{"compound": "monoclinic GeClBr", "space_group": "C2/m", "system": "at p = 2 GPa", "method": "GAM", "remark": "doubtful", "direction-averaged hole mass mh (harmonic mean) [m₀]": 1.380}